Calculated properties

formula, system, functional, remark, bare-substrate work function [eV]
pristine Ir(111), "ordered monolayer of the amine C6H7N (R-NH2 → RNH2*, R = phenyl), 5.24 molecules per nm², 2 per cell", optB88-vdW on rev-vdW-DF2 geometries, not checked against measurements; noisy by about 0.05 eV, 5.78
pristine Al(111), "ordered monolayer of the thiol C4H10S (R-SH → RS* + ½ H2, R = butyl), 4.84 molecules per nm², 1 per cell", BEEF-vdW on rev-vdW-DF2 geometries, not checked against measurements, 4.32